According to HSE06, Li2CeThSe4 (space group P2/m) has a calculated bandgap energy of 0.00 eV. At the HSE06 level, Na$_6$Ge$_2$S$_7$ (space group C2/c, monoclinic) shows a calculated bandgap energy of 3.67 eV. At the HSE06 level, AgSe6Br2 (space group P-1) shows a calculated bandgap energy of 0.52 eV. According to r2SCAN, La$_6$AuIn (space group I4/mmm, tetragonal) has a calculated bandgap energy of 0.00 eV. At the r²SCAN+U level, Sr2YNi2GaO7 (space group Ima2) shows a calculated bandgap energy of 1.66 eV. According to r2SCAN, Ba$_3$Ag$_5$ (space group Cmcm, orthorhombic) has a calculated bandgap energy of 0.00 eV. At the HSE06 level, LiBaNpTe$_3$ (space group Cmcm, orthorhombic) shows a calculated bandgap energy of 1.40 eV. At the r2SCAN level, ZrFe$_5$Al$_7$ (space group Imm2, orthorhombic) shows a calculated bandgap energy of 0.00 eV. According to r2SCAN, RbAuO (space group I4/mmm) has a calculated bandgap energy of 1.79 eV. At the r2SCAN level, MgSnTeO$_6$ (space group P321, trigonal) shows a calculated bandgap energy of 2.94 eV. According to r2SCAN, Y6Ag5 (space group Immm) has a calculated bandgap energy of 0.00 eV. According to r2SCAN, BaPtZn$_3$ (space group Pm$\bar{3}$m, cubic) has a calculated bandgap energy of 0.00 eV. According to r2SCAN, Sr3AuSi2 (space group Pnma) has a calculated bandgap energy of 0.00 eV. According to r2SCAN, La2Cu2Ag (space group Cmmm) has a calculated bandgap energy of 0.00 eV. According to HSE06, CsK$_3$Au$_2$H$_6$ (space group P$\bar{3}$m1, trigonal) has a calculated bandgap energy of 2.27 eV. At the r2SCAN level, NbPtZn (space group P6$_3$/mmc, hexagonal) shows a calculated bandgap energy of 0.00 eV. According to r²SCAN+rVV10, Ba$_2$ScMg$_2$Bi$_4$ (space group C2/m, monoclinic) has a calculated bandgap energy of 0.00 eV. According to r²SCAN+rVV10, C$_9$H$_{12}$BrN$_3$O$_4$S (space group P$\bar{1}$, triclinic) has a calculated bandgap energy of 2.79 eV. According to HSE06, nickel iodate (space group P2$_1$, monoclinic) has a calculated bandgap energy of 4.36 eV. At the HSE06 level, La(SO4)Cl (space group P21/c) shows a calculated bandgap energy of 6.50 eV. At the r2SCAN level, CsLuCr$_2$O$_8$ (space group P$\bar{3}$m1, trigonal) shows a calculated bandgap energy of 2.89 eV. According to HSE06, CeMg$_2$TiN$_4$ (space group Pmn2$_1$, orthorhombic) has a calculated bandgap energy of 2.76 eV. At the HSE06 level, C20H18O (space group P-1) shows a calculated bandgap energy of 3.27 eV. According to HSE06, TlAlW$_2$O$_8$ (space group P$\bar{3}$m1, trigonal) has a calculated bandgap energy of 6.10 eV.